Computed values

hybrid DFT (HSE06) gives Ti4B2O11 in P2/c, No. 13 a computed energy gap of 3.72 eV.